{"compound": "intermetallic SrMg4", "space_group": "I4/m, #87", "system": "(101) surface, 12.8 Å thick", "method": "PBEsol", "density of states within about 0.2 eV of the Fermi level [states/eV per atom]": 0.600}